Crystal  Space group  System  Functional  Result
Ti2IrSi2  No. 127  (100) face, thickness t = 9.1 Å  DFT-LDA  work function 4.42 eV
LaIrGeN  P4/nmm  -  vdW-DF3-opt2  density of states within about 0.2 eV of the Fermi level 0.330 states/eV per atom